With PET-OMAD-S (machine-learned potential), we obtain for BaTi₂SnS₆ (space group #123) (remark: without LO-TO splitting) a highest Γ-point phonon frequency of 404 cm⁻¹.